compound & functional & theoretical direct bandgap Eg,dir (G0W0 with SOC) [eV] & theoretical direct QP gap minus fundamental QP gap (G_0W_0, SOC included) [eV] \\
\hline
wurtzite indium(III) arsenide & G₀W₀@r2SCAN (with r2SCAN's spin-orbit coupling added) & 0.30 & 0.00 \\